DFT results

Q: What does G0W0@r²SCAN (with r²SCAN's spin-orbit coupling added) give for GeSi7 in P-43m?
A: The calculated spin-orbit-corrected G0W0 minimum direct gap is 1.09 eV and the calculated minimum direct gap minus fundamental gap from G0W0 with spin-orbit coupling is 0.00 eV.

Q: What does r²SCAN+rVV10 give for tetragonal K₂ZnCl₂F₂ in I4/mmm?
A: The net magnetization is 0.0 μB per atom.

Task: estimate the r2SCAN result for cubic Ti(CO₃)₂ (titanium(IV) carbonate) in Pa3̄.
Answer: atomic volume 12 Å³ per atom

Experimentally, Y6Si2.5S14 (alloy, hexagonal, P63) has a band gap of 2.4 eV.
Task: estimate the GW (G0W0@r²SCAN) result for triclinic Y₁₂Si₅S₂₈ in P1 (start: r²SCAN).
Answer: calculated Eg 3.1 eV

Q: What does HSE06 give for orthorhombic Hf₃O₃N₂ in Cmcm?
A: The calculated Eg is 4.6 eV.

Q: What does r2SCAN give for a (011)-oriented surface of monoclinic Y-Fe-Al compound Y₄Fe₃Al₁₆ in Pm?
A: The E_surf is 1.4 J m⁻².

Q: What does HSE06 give for triclinic Sr₇CoMn₄Sb₄O₂₄ in P1?
A: The calculated Eg is 2.4 eV.

Q: What does r2SCAN give for the (010) surface of MoAl4 in Cm?
A: The E_surf is 1.6 J m⁻².